{"compound": "RhPdAgIn", "space_group": "F-43m", "method": "MACE-MPA-0 (machine-learned potential)", "bulk elastic modulus [GPa]": 130}
{"compound": "SrPb3", "space_group": "Pm-3m", "method": "PET-OMAD-S (machine-learned potential)", "bulk elastic modulus [GPa]": 37}
{"compound": "BaCaZnIn", "space_group": "F-43m", "method": "PET-OMat-S (machine-learned potential)", "bulk elastic modulus [GPa]": 27}
{"compound": "CrAl4", "space_group": "I4/m", "method": "r²SCAN", "remark": "doubtful: it relaxed to a cell whose proportions differ from the given one's by over 8%", "bulk elastic modulus [GPa]": 87}
{"compound": "Sc3GeS2", "space_group": "Immm", "method": "PBEsol", "bulk elastic modulus [GPa]": 97}
{"compound": "Cs2SnCl2I2", "space_group": "I4/mmm", "method": "SevenNet-l3i5 (machine-learned potential)", "bulk elastic modulus [GPa]": 12}
{"compound": "La2Cu3Ga6", "space_group": "P-62m", "method": "PET-OMat-S (machine-learned potential)", "bulk elastic modulus [GPa]": 72}
{"compound": "TiNi5", "space_group": "Cmmm", "method": "SevenNet-l3i5 (machine-learned potential)", "bulk elastic modulus [GPa]": 184}
{"compound": "Pd4PtTe", "space_group": "C2/m", "method": "PBEsol", "bulk elastic modulus [GPa]": 188}
{"compound": "ordered In0.6Ga0.4Te0.6Se0.4", "space_group": "I4/mmm", "method": "r²SCAN", "bulk elastic modulus [GPa]": 51}
{"compound": "SrRuNiO6", "space_group": "P312", "method": "PBEsol", "bulk elastic modulus [GPa]": 104}
{"compound": "NaMg2AlS4", "space_group": "I-42m", "method": "WC", "bulk elastic modulus [GPa]": 38}